Calculated properties

Calculations on the (110) InAuHf surface in I4/mmm, tetragonal (4.8 Å film) with DFT-HSE06 yield a computed band gap of 0.00 eV. Calculations on cobalt-site manganese in CoAuK2O4 in Pm, monoclinic (1 in 4) with DFT-HSE06 yield a lattice constant a of 5.728 Å, a lattice constant b of 4.398 Å, a lattice constant c of 11.93 Å, a mean distance from the doped site to its 4 nearest neighbours of 1.876 Å and a change in volume per atom of -0.061 %. With DFT-r2SCAN, we obtain for the (10-10) Al3ZnCa3Ge2 surface in P-62m, hexagonal (18.1 Å film) a surface energy of 0.95 J/m2. With mTASK, we obtain for ZnBeTe2 in Pmc21, orthorhombic a mean electron mass of 0.32 m_e. Calculations on neutral oxygen at an interstitial site in ordered MgBr0.5I1.5 in Pm, monoclinic (24-atom cell, from the pure elements) with SCAN+rVV10 (remark: doubtful: it includes the strain energy of another functional's geometry) yield a defect formation energy of -0.87 eV. With DFT (LDA), we obtain for vanadium-site lead in VN in I41md, tetragonal (1 in 18) (remark: doubtful: the moment doesn't fit the electron count, so bands are partly filled on this k-mesh) a net spin moment of the cell of 0.619 μB and a largest spin moment on one atom of 0.146 μB. Calculations on In2GeSTe2 in Fmm2, orthorhombic with DFT-PBEsol yield a density of states within about 0.4 eV of the Fermi level of 0.385 states/eV per atom. Calculations on the (100) NiSi surface in Pmmn, orthorhombic (4.4 Å film) with DFT-PBEsol yield a surface energy of 1.77 J/m2. With r2SCAN+D3(BJ)-ATM, we obtain for a neutral O vacancy (site 3 of 3) in LaInO3 in P21/m (30-atom cell, from the pure elements) (remark: doubtful: it includes the strain energy of another functional's geometry) a defect formation energy of 4.16 eV. Calculations on K2RbBr3 in P1, triclinic with DFT-PBEsol yield a shear modulus (Hill average) of 6.96 GPa, a Young's modulus (Hill average) of 18.00 GPa, an energy of mixing from RbBr and KBr in the R3m structure of 3.770 meV/atom, a Poisson's ratio (Hill average) of 0.293, a longitudinal speed of sound in a polycrystal of 2.805 km/s and a transverse speed of sound in a polycrystal of 1.517 km/s. Calculations on Be substituting for Te in TeO3 in R-3c (1 in 8) with DD-r2SCANH yield a computed gap between filled and empty levels of 1.836 eV, a net spin moment of the cell of 4 μB and a largest spin moment on one atom of 0.573 μB. With DFT-r2SCAN, we obtain for AlGa2AsTe3 in Cm, monoclinic an energy of formation of -0.44 eV/atom. Calculations on a neutral platinum vacancy defect (next to 6 Se) in Pt3Nb2S8Se2 in P-3m1, trigonal (45-atom cell, from the pure elements) with SevenNet-0 (machine-learned potential) (remark: doubtful: it includes the strain energy of another functional's geometry) yield a defect formation energy of 2.25 eV. With DFT-HSE06, we obtain for the neutral barium self-interstitial in AlBa2 in I4/mmm, tetragonal (27-atom cell, Al-rich) (remark: doubtful: it includes the strain energy of another functional's geometry) a defect formation energy of 1.43 eV. Calculations on Ta6CN2 in P-3m1, trigonal with DFT-r2SCAN yield a density of states within about 0.4 eV of the Fermi level of 0.386 states/eV per atom. Calculations on Sn2MoHfSe8 in C2/m, monoclinic with rev-vdW-DF2 yield a volume of 24.7 Å³/atom.